DFT results

| formula | symmetry | theory | relative energy of the rock-salt form [meV per atom] |
|---|---|---|---|
| wurtzite BP | P63mc | r²SCAN+rVV10 | 1172 |
| YN | P6₃/mmc, no. 194 | r²SCAN+rVV10 | -129 |